Calculated properties

With DFT-HSE06, we obtain for Na2ZnGeTe4 (I-4) (same cell size and shape as Na2ZnSnTe4) an average nearest-neighbor distance of 2.767 Å and an average Ge-site bond length (4 nearest neighbors) of 2.611 Å. With DFT-HSE06, we obtain for pyrite-type platinum dinitride (+1.5% [001] uniaxial strain, lateral dimensions fixed) an average nearest-neighbor distance of 1.634 Å, a shortest Pt nearest-neighbour distance of 2.069 Å and a first-shell Pt bond distance (max.) of 2.093 Å. With DFT-r2SCAN, we obtain for Sc4RhCu2In (R-3m) (+1.5% shear strain between [0001] and [1-100]) an average nearest-neighbor distance of 2.769 Å, a shortest Cu nearest-neighbour distance of 2.779 Å and a first-shell Cu bond distance (max.) of 3.424 Å. With DFT-PBEsol, we obtain for RhCo2Ni (Pmm2) (+1.5% biaxial strain in (001), no Poisson relaxation) an average nearest-neighbor distance of 2.499 Å, a shortest Co nearest-neighbour distance of 2.473 Å and a first-shell Co bond distance (max.) of 2.621 Å. Calculations on Tl2GeI4 (I4/mmm) (on the lattice of Cs2GeI4) with DFT-PBEsol yield an average nearest-neighbor distance of 3.179 Å and an average Tl-site bond length (9 nearest neighbors) of 3.967 Å. With DFT-r2SCAN, we obtain for YIn5AlN7 (R3m) (+2% biaxial strain in (0001), no Poisson relaxation) an average nearest-neighbor distance of 2.327 Å, a shortest N nearest-neighbour distance of 2.216 Å and a first-shell N bond distance (max.) of 2.383 Å. Calculations on NaCaPbNbO6 (F-43m) (same cell size and shape as NaSrPbNbO6) with DFT-HSE06 yield an average nearest-neighbor distance of 2.160 Å and an average Ca-site bond length (12 nearest neighbors) of 2.883 Å. Calculations on Ag2CeN2 (P-3m1) (+2.4% biaxial strain in the (0001) plane, other dimensions held) with DFT-r2SCAN yield an average nearest-neighbor distance of 2.453 Å, a shortest N nearest-neighbour distance of 2.434 Å and a first-shell N bond distance (max.) of 2.481 Å. With HSE06+D3, we obtain for C5H4N2O3Se2 (P-1) (on the lattice of C5H4N2O3S2) an average nearest-neighbor distance of 1.247 Å and an average Se-site bond length (2 nearest neighbors) of 1.883 Å. Calculations on alpha-Si3N4 (P31c) (+1.8% shear strain between [0001] and [11-20]) with DFT-HSE06 yield an average nearest-neighbor distance of 1.724 Å, a shortest Si nearest-neighbour distance of 1.713 Å and a first-shell Si bond distance (max.) of 1.750 Å. With DFT-PBEsol, we obtain for Co2Pt2Ni3 (R-3m) (-3.6% [1-100] uniaxial strain, lateral dimensions fixed) an average nearest-neighbor distance of 2.445 Å, a shortest Pt nearest-neighbour distance of 2.532 Å and a first-shell Pt bond distance (max.) of 2.635 Å. With DFT-r2SCAN, we obtain for In2CoNiBi2 (R3m) (same cell size and shape as In2CoNiSb2) an average nearest-neighbor distance of 2.663 Å and a d_avg (Bi site to first-shell neighbours) of 2.847 Å. With DFT-r2SCAN, we obtain for Cd3In (Pm-3m) (+2.4% biaxial strain in (001), no Poisson relaxation) an average nearest-neighbor distance of 3.215 Å, a shortest Cd nearest-neighbour distance of 3.215 Å and a first-shell Cd bond distance (max.) of 3.253 Å. Calculations on TiTa2NbS8 (P2/m) (+1.8% [100]/[001] shear strain) with r²SCAN+D3(BJ) yield an average nearest-neighbor distance of 2.447 Å, a shortest Nb nearest-neighbour distance of 2.476 Å and a first-shell Nb bond distance (max.) of 2.479 Å. Calculations on Sr2SnO4 (distrontium stannate) (P42/ncm) (+1% [001] uniaxial strain, lateral dimensions fixed) with DFT-HSE06 yield an average nearest-neighbor distance of 2.167 Å, a shortest Sn nearest-neighbour distance of 2.045 Å and a first-shell Sn bond distance (max.) of 2.070 Å. With DFT-HSE06, we obtain for Mg2AsN3 (Cmc21) (+3.38% [100]/[001] shear strain) an average nearest-neighbor distance of 1.872 Å, a shortest As nearest-neighbour distance of 1.754 Å and a first-shell As bond distance (max.) of 1.851 Å. Calculations on TaFe (Pm-3m) (tetrahedral spin order) with DFT-PBEsol yield an average nearest-neighbor distance of 2.621 Å. With DFT-r2SCAN, we obtain for Ba3Ta2CrO9 (P-3m1) (+2% [0001] uniaxial strain, lateral dimensions fixed) an average nearest-neighbor distance of 2.184 Å, a shortest Cr nearest-neighbour distance of 2.056 Å and a first-shell Cr bond distance (max.) of 2.056 Å. Calculations on TaIr5 (C2/m) (on the lattice of TaPt5) with DFT-r2SCAN yield an average nearest-neighbor distance of 2.757 Å and an average Ir-site bond length (12 nearest neighbors) of 2.801 Å. With DFT-HSE06, we obtain for a two-dimensional (2D) nanosheet of Sn4Se3Te (ε_biax = +2.25% in plane) an average nearest-neighbor distance of 2.730 Å, a z_max − z_min of the atomic positions of 2.921 Å, a shortest Te nearest-neighbour distance of 2.899 Å and a first-shell Te bond distance (max.) of 3.533 Å. Calculations on VGa4 (Im-3m) (on the lattice of MnGa4) with DFT-PBEsol yield an average nearest-neighbor distance of 2.397 Å and an average V-site bond length (8 nearest neighbors) of 2.397 Å. With DFT-r2SCAN, we obtain for Hg2Cd6S7Se (P3m1) (same cell size and shape as Pb2Cd6S7Se) an average nearest-neighbor distance of 2.622 Å and an average Hg-site bond length (4 nearest neighbors) of 2.653 Å. Calculations on YSc4Ir5 (P4/mmm) (+2.4% biaxial strain in (001), no Poisson relaxation) with DFT-r2SCAN yield an average nearest-neighbor distance of 2.836 Å. Calculations on Sn2Ge2SeTe3 (Cm) (+1.5% shear strain between [010] and [001]) with DFT-r2SCAN yield an average nearest-neighbor distance of 2.784 Å, a shortest Sn nearest-neighbour distance of 2.841 Å and a first-shell Sn bond distance (max.) of 3.367 Å.